formula & symmetry & case & theory & remark & result \\
\hline
NbCoSi2 & P4/mmm, no. 123 & - & DFT (PBEsol) & - & ΔHf -0.38 eV/atom \\
LiAg3O2 & Ibam, no. 72 & (001)-plane biaxial strain: +1% & SevenNet-l3i5+D3(BJ) (machine-learned potential) & - & elastic strain energy 1.135 meV per atom; average of the two in-plane principal stresses (tension taken as positive) 1.275 GPa \\
Sc2GaN3 & P-3m1, no. 164 & - & MACE-MPA-0 (machine-learned potential) & - & lowest ω_opt(Γ) (< 0 if imaginary) 104.0 1/cm \\
NbSSe & P-3m1 & - & rev-vdW-DF2 & - & electronic density of states near the Fermi level (within about 0.2 eV) 0.913 states/eV per atom \\
Mn3Co4 & R-3m, no. 166 & - & DFT-LDA & - & mean atomic volume 9.8 Å³ per atom \\
NaLuO2 & R-3m, no. 166 & - & DFT (PBE) & - & lowest ω_opt(Γ) (< 0 if imaginary) 124.1 1/cm \\
Ni2H & R-3m & no spin & DFT-LDA & doubtful & electronic density of states near the Fermi level (within about 0.4 eV) 0.974 states/eV per atom \\
PtOTe & P3m1, no. 156 & - & LAK & doubtful: it includes the strain energy of another functional's geometry & ΔHf -0.35 eV/atom \\